Computed values

## MnRuIrMgC (Pmmm)
GGA-PBEsol results
remark: not the ground state
lowest optical phonon at the zone centre (negative if imaginary): 106.4 cm⁻¹

## InGa6P4Sb3 (Cm)
PET-OMat-S (machine-learned potential) results
lowest optical phonon at the zone centre (negative if imaginary): 39.70 cm⁻¹

## Ag3Pt2 (I4/mmm)
r²SCAN results
lowest optical phonon at the zone centre (negative if imaginary): 51.47 cm⁻¹

## α-Mg2V2O7 (P21/c), -1% uniaxial strain along [010]
r²SCAN results
lowest optical phonon at the zone centre (negative if imaginary): 117.6 cm⁻¹

## Al2B2P3Sb (R3m)
PET-MAD-S 1.6 (machine-learned potential) results
lowest optical phonon at the zone centre (negative if imaginary): 77.52 cm⁻¹

## KLi2IrH6 (P-3m1)
SG4 results
lowest optical phonon at the zone centre (negative if imaginary): -335.9 cm⁻¹
mean electronic relative permittivity: 3.043
long-wavelength refractive index (mean over directions): 1.744
birefringence (extraordinary less ordinary index): -0.173

## Fe7Ti2 (Fmmm)
EAM (force field) results
lowest optical phonon at the zone centre (negative if imaginary): 112.4 cm⁻¹

## VTaHf2Ge2 (Immm)
MACE-MPA-0 (machine-learned potential) results
lowest optical phonon at the zone centre (negative if imaginary): 85.59 cm⁻¹

## NiVZr2Ge2 (P-4m2)
r²SCAN results
remark: doubtful
lowest optical phonon at the zone centre (negative if imaginary): 102.7 cm⁻¹

## LiTiPt6 (P4/mmm)
PET-OMat-S (machine-learned potential) results
lowest optical phonon at the zone centre (negative if imaginary): 82.56 cm⁻¹

## Na4Co7O16 (P21)
GGA-PBEsol results
lowest optical phonon at the zone centre (negative if imaginary): 88.84 cm⁻¹

## InIr3B (R-3m)
MACE-MPA-0 (machine-learned potential) results
lowest optical phonon at the zone centre (negative if imaginary): 55.42 cm⁻¹